{"formula": "gaseous SiMe2(OSiH3)⁺", "case": "singlet, cation of: dimethyl(siloxo)silicon", "xc": "ωB97X-D3(BJ)", "Hirshfeld charge on the central Si atom [e]": 0.76, "Hirshfeld charge on each methyl ligand [e]": 0.10, "Hirshfeld charge on the siloxo ligand [e]": 0.03}
{"formula": "gaseous Si(SiH3)F2⁻", "case": "singlet, anion of: difluoro(silyl)silicon", "xc": "ωB97X-D3(BJ)", "Hirshfeld charge on the central Si atom [e]": -0.10, "Hirshfeld charge on the silyl ligand [e]": -0.32, "Hirshfeld charge on each F atom [e]": -0.29}
{"formula": "gaseous Si(SiH3)F3⁻", "case": "doublet, anion of: trifluoro(silyl)silane", "xc": "ωB97X-D3(BJ)", "remark": "the ion is at best metastable", "Hirshfeld charge on the central Si atom [e]": 0.21, "Hirshfeld charge on the silyl ligand [e]": -0.40, "least positive Hirshfeld charge on one F atom [e]": -0.29, "most positive Hirshfeld charge on one F atom [e]": -0.26, "Hirshfeld spin population on the central Si atom": 0.42, "Hirshfeld spin population on the silyl ligand": 0.48}
{"formula": "gaseous SiCl3(OSiMe3)⁺", "case": "doublet, cation of: trichloro(trimethylsiloxy)silane", "xc": "ωB97X-D3(BJ)", "Hirshfeld charge on the central Si atom [e]": 0.43, "least positive Hirshfeld charge on one Cl atom [e]": -0.06, "most positive Hirshfeld charge on one Cl atom [e]": -0.03, "Hirshfeld charge on the trimethylsiloxo ligand [e]": 0.70, "Hirshfeld spin population on the central Si atom": 0.00, "Hirshfeld spin population on each Cl atom": 0.00}
{"formula": "gaseous SiCl3(OSiMe3)⁻", "case": "doublet, anion of: trichloro(trimethylsiloxy)silane", "xc": "ωB97X-D3(BJ)", "Hirshfeld charge on the central Si atom [e]": 0.23, "least positive Hirshfeld charge on one Cl atom [e]": -0.34, "most positive Hirshfeld charge on one Cl atom [e]": -0.23, "Hirshfeld charge on the trimethylsiloxo ligand [e]": -0.35, "Hirshfeld spin population on the central Si atom": 0.54, "lowest Hirshfeld spin population on one Cl atom": 0.06}
{"formula": "gaseous Si(SiMe3)Cl2", "case": "name: dichloro(trimethylsilyl)silicon", "xc": "ωB97X-D3(BJ)", "Hirshfeld charge on the central Si atom [e]": 0.16, "Hirshfeld charge on the trimethylsilyl ligand [e]": 0.11, "Hirshfeld charge on each Cl atom [e]": -0.14, "Hirshfeld spin population on the central Si atom": 0.66, "Hirshfeld spin population on the trimethylsilyl ligand": 0.15, "Hirshfeld spin population on each Cl atom": 0.09}
{"formula": "gaseous Si(SiH3)2⁻", "case": "doublet, anion of: bis(silyl)silicon", "xc": "ωB97X-D3(BJ)", "Hirshfeld charge on the central Si atom [e]": -0.39, "Hirshfeld charge on each silyl ligand [e]": -0.30, "Hirshfeld spin population on the central Si atom": 0.73, "Hirshfeld spin population on each silyl ligand": 0.14}
{"formula": "gaseous SiH(NSi2H6)", "case": "name: (disilylamido)hydridosilicon", "xc": "ωB97X-D3(BJ)", "Hirshfeld charge on the central Si atom [e]": 0.23, "Hirshfeld charge on the lone H on the central Si [e]": -0.10, "Hirshfeld charge on the disilylamido ligand [e]": -0.14}
{"formula": "gaseous SiH3(SiMe3)", "case": "name: (trimethylsilyl)silane", "xc": "ωB97X-D3(BJ)", "Hirshfeld charge on the central Si atom [e]": 0.17, "Hirshfeld charge on each lone H on the central Si [e]": -0.08, "Hirshfeld charge on the trimethylsilyl ligand [e]": 0.06}
{"formula": "gaseous SiMe2(OSiMe3)", "case": "name: dimethyl(trimethylsiloxo)silicon", "xc": "ωB97X-D3(BJ)", "Hirshfeld charge on the central Si atom [e]": 0.33, "Hirshfeld charge on each methyl ligand [e]": -0.08, "Hirshfeld charge on the trimethylsiloxo ligand [e]": -0.17, "Hirshfeld spin population on the central Si atom": 0.72, "Hirshfeld spin population on each methyl ligand": 0.09, "Hirshfeld spin population on the trimethylsiloxo ligand": 0.09}
{"formula": "gaseous SiH3(NSi2H6)", "case": "name: trisilylamine (TSA)", "xc": "ωB97X-D3(BJ)", "Hirshfeld charge on the central Si atom [e]": 0.37, "Hirshfeld charge on each lone H on the central Si [e]": -0.07, "Hirshfeld charge on the disilylamido ligand [e]": -0.15}
{"formula": "gaseous SiCl2(OSiMe3)", "case": "name: dichloro(trimethylsiloxo)silicon", "xc": "ωB97X-D3(BJ)", "Hirshfeld charge on the central Si atom [e]": 0.36, "Hirshfeld charge on each Cl atom [e]": -0.12, "Hirshfeld charge on the trimethylsiloxo ligand [e]": -0.12, "Hirshfeld spin population on the central Si atom": 0.69, "Hirshfeld spin population on each Cl atom": 0.12, "Hirshfeld spin population on the trimethylsiloxo ligand": 0.07}
{"formula": "gaseous SiF3(OSiH3)⁻", "case": "doublet, anion of: trifluoro(siloxy)silane", "xc": "ωB97X-D3(BJ)", "remark": "the ion is at best metastable", "Hirshfeld charge on the central Si atom [e]": 0.31, "least positive Hirshfeld charge on one F atom [e]": -0.31, "most positive Hirshfeld charge on one F atom [e]": -0.27, "Hirshfeld charge on the siloxo ligand [e]": -0.47, "Hirshfeld spin population on the central Si atom": 0.55, "lowest Hirshfeld spin population on one F atom": 0.02}